Computed values

1. one carbon atom introduced into the amorphous Ru37Ta37N26 structure, in one cell, at the highest saddle of the easiest endless path, with nearby atoms Ru 1.83, Ru 1.88, Ru 2.02, Ru 2.11 Å away, without zero-point energy: PBEsol on rescaled r2SCAN geometries (remark: not checked against measurements; an unconverged hop may be higher; for H in metallic glasses such barriers are mostly above the measured ones; a learned potential made the glass) Q_perm per atom, from diamond 1.47 eV, diffusion activation energy E_D 1.81 eV
2. one sulfur atom introduced into the amorphous WSi2 structure, in one cell, at the highest saddle of the easiest endless path, with nearby atoms Si 2.11, Si 2.12, Si 2.34, W 2.72 Å away, without zero-point energy: PBEsol on rescaled r2SCAN geometries (remark: not checked against measurements; for H in metallic glasses such barriers are mostly above the measured ones; a learned potential made the glass) energy barrier to permeation per permeating atom measured from gas-phase S2 (S = 1) 2.09 eV
3. one sulfur atom introduced into the amorphous Ta2N structure, in one cell, at the highest saddle of the easiest endless path, with nearby atoms Ta 2.23, Ta 2.26, Ta 2.30, Ta 2.53, Ta 2.68 Å away, without zero-point energy: r2SCAN (remark: not checked against measurements; for H in metallic glasses such barriers are mostly above the measured ones; a learned potential made the glass) energy barrier to permeation per permeating atom measured from gas-phase S2 (S = 1) 1.38 eV
4. one argon atom introduced into the amorphous Ta36Si14N50 structure, in one cell, at the highest saddle of the easiest endless path, with nearby atoms N 2.45, N 2.46, Ta 2.52, N 2.54, N 2.56, Ta 2.58, Ta 2.64, Ta 3.09 Å away, without zero-point energy: r2SCAN (remark: not checked against measurements; the chain of hops may not join up in DFT; for H in metallic glasses such barriers are mostly above the measured ones; a learned potential made the glass) solution energy plus diffusion barrier per atom, from Ar gas 8.30 eV
5. one carbon atom introduced into the amorphous Ti47N33O20 structure, in one cell, at the highest saddle of the easiest endless path, with nearby atoms N 1.89, Ti 2.02, N 2.04, Ti 2.08, Ti 2.16, Ti 2.22, Ti 2.58 Å away, without zero-point energy: RPBE on rescaled r2SCAN geometries (remark: not checked against measurements; an unconverged hop may be higher; for H in metallic glasses such barriers are mostly above the measured ones; a learned potential made the glass) Q_perm per atom, from diamond 3.67 eV
6. one argon atom introduced into the amorphous WSi2 structure, mean over cells, without zero-point energy: RPBE on rescaled r2SCAN geometries (remark: not checked against measurements; a cell of the glass isn't fully settled; the settled glass's own saddles weren't calculated, which makes the barrier unsure; the chain of hops may not join up in DFT; for H in metallic glasses such barriers are mostly above the measured ones; a learned potential made the glass) solution energy plus diffusion barrier per atom, from Ar gas 8.97 eV
7. one carbon atom introduced into the amorphous WN structure, in one cell, at the highest saddle of the easiest endless path, with nearby atoms N 1.81, W 2.02, W 2.06, W 2.08, W 2.14, W 2.28 Å away, without zero-point energy: r2SCAN (remark: not checked against measurements; an unconverged hop may be higher; for H in metallic glasses such barriers are mostly above the measured ones; a learned potential made the glass) Q_perm per atom, from diamond 3.60 eV
8. one sulfur atom introduced into the amorphous Ru50Ta50 structure, in one cell, at the highest saddle of the easiest endless path, with nearby atoms Ru 2.25, Ta 2.30, Ta 2.35, Ta 2.37, Ru 2.38, Ta 2.71 Å away, without zero-point energy: RPBE on rescaled r2SCAN geometries (remark: not checked against measurements; for H in metallic glasses such barriers are mostly above the measured ones; a learned potential made the glass) energy barrier to permeation per permeating atom measured from gas-phase S2 (S = 1) 0.78 eV, diffusion activation energy E_D 2.45 eV
9. one helium atom introduced into the amorphous Ta4N5 structure, in one cell, at the highest saddle of the easiest endless path, with nearby atoms N 1.88, N 1.88, N 1.90, Ta 1.98, Ta 2.44, Ta 2.48 Å away, without zero-point energy: r2SCAN (remark: not checked against measurements; for H in metallic glasses such barriers are mostly above the measured ones; a learned potential made the glass) solution energy plus diffusion barrier per atom, from He gas 3.54 eV, diffusion activation energy E_D 2.90 eV
10. an extra Cl atom in amorphous W2C, in one cell, at the highest saddle of the easiest endless path, with nearby atoms W 2.28, W 2.35, W 2.35, W 2.40, C 2.41, C 2.48, W 2.88 Å away, without zero-point energy: PBEsol on rescaled r2SCAN geometries (remark: not checked against measurements; for H in metallic glasses such barriers are mostly above the measured ones; a learned potential made the glass) activation energy for permeation per atom relative to Cl2 gas 4.78 eV
11. one hydrogen atom introduced into the amorphous Ta50C25N25 structure, in one cell, at the highest saddle of the easiest endless path, with nearby atoms Ta 1.76, Ta 1.80, Ta 1.81, N 1.97 Å away, without zero-point energy: PBEsol on rescaled r2SCAN geometries (remark: not checked against measurements; the chain of hops may not join up in DFT; for H in metallic glasses such barriers are mostly above the measured ones; a learned potential made the glass) activation energy for permeation per atom relative to H2 gas 1.00 eV, diffusion activation energy E_D 1.44 eV
12. one chlorine atom introduced into the amorphous Ru72B28 structure, mean over cells, without zero-point energy: RPBE on rescaled r2SCAN geometries (remark: not checked against measurements; one hop may have a higher saddle; leaves out a cell with no converged saddle; for H in metallic glasses such barriers are mostly above the measured ones; a learned potential made the glass) activation energy for permeation per atom relative to Cl2 gas 4.69 eV
13. an extra C atom in amorphous Ti42C17N41, in one cell, at the highest saddle of the easiest endless path, with nearby atoms C 1.36, Ti 2.00, Ti 2.01, Ti 2.22 Å away, without zero-point energy: PBEsol on rescaled r2SCAN geometries (remark: not checked against measurements; the glass itself settled at a saddle, which makes this unsure; an unconverged hop may be higher; exchange with the host's own atoms wasn't searched, and may be easier; for H in metallic glasses such barriers are mostly above the measured ones; a learned potential made the glass) Q_perm per atom, from diamond 3.25 eV
14. one oxygen atom introduced into the amorphous Ru80P20 structure, in one cell, at the highest saddle of the easiest endless path, with nearby atoms Ru 1.95, Ru 2.00, Ru 2.03, Ru 2.06 Å away, without zero-point energy: r2SCAN (remark: not checked against measurements; for H in metallic glasses such barriers are mostly above the measured ones; a learned potential made the glass) energy barrier to permeation per permeating atom measured from gas-phase O2 (S = 1) 0.88 eV
15. one chlorine atom introduced into the amorphous W36Si14N50 structure, mean over cells, without zero-point energy: r2SCAN (remark: not checked against measurements; a cell of the glass isn't fully settled; the settled glass's own saddles weren't calculated, which makes the barrier unsure; leaves out a cell with no converged saddle; for H in metallic glasses such barriers are mostly above the measured ones; a learned potential made the glass) activation energy for permeation per atom relative to Cl2 gas 3.35 eV, diffusion activation energy E_D 4.48 eV
16. one sulfur atom introduced into the amorphous TiN structure, in one cell, at the highest saddle of the easiest endless path, with nearby atoms Ti 2.22, Ti 2.25, Ti 2.32, Ti 2.39, Ti 2.47 Å away, without zero-point energy: PBEsol on rescaled r2SCAN geometries (remark: not checked against measurements; an unconverged hop may be higher; for H in metallic glasses such barriers are mostly above the measured ones; a learned potential made the glass) energy barrier to permeation per permeating atom measured from gas-phase S2 (S = 1) 1.53 eV
17. one chlorine atom introduced into the amorphous Mo2C structure, in one cell, at the highest saddle of the easiest endless path, with nearby atoms Mo 2.22, Mo 2.29, Mo 2.29, Mo 2.48, Mo 2.62 Å away, without zero-point energy: r2SCAN (remark: not checked against measurements; an unconverged hop may be higher; for H in metallic glasses such barriers are mostly above the measured ones; a learned potential made the glass) activation energy for permeation per atom relative to Cl2 gas 4.91 eV
18. one nitrogen atom introduced into the amorphous Ti35Si22N43 structure, in one cell, at the highest saddle of the easiest endless path, with nearby atoms Si 1.71, Ti 1.92, Ti 2.15 Å away, without zero-point energy: r2SCAN (remark: not checked against measurements; exchange with the host's own atoms wasn't searched, and may be easier; for H in metallic glasses such barriers are mostly above the measured ones; a learned potential made the glass) activation energy for permeation per atom relative to N2 gas 1.23 eV
19. one helium atom introduced into the amorphous Ru50Ta50 structure, mean over cells, without zero-point energy: r2SCAN (remark: not checked against measurements; for H in metallic glasses such barriers are mostly above the measured ones; a learned potential made the glass) solution energy plus diffusion barrier per atom, from He gas 4.13 eV
20. one fluorine atom introduced into the amorphous Ru70Ta30 structure, in one cell, at the highest saddle of the easiest endless path, with nearby atoms Ru 2.10, Ru 2.19, Ru 2.40, Ta 2.45, Ta 2.46, Ru 2.54 Å away, without zero-point energy: PBEsol on rescaled r2SCAN geometries (remark: not checked against measurements; for H in metallic glasses such barriers are mostly above the measured ones; a learned potential made the glass) activation energy for permeation per atom relative to F2 gas 0.31 eV